First-principles data

With r2SCAN meta-GGA, we obtain for the (0001) surface plane of MgZn2-type KAu2 a surface energy of 0.4 J m⁻².
With r2SCAN+rVV10, we obtain for the (100) surface plane of half-Heusler yttrium platinum bismuth a surface energy of 1.3 J m⁻².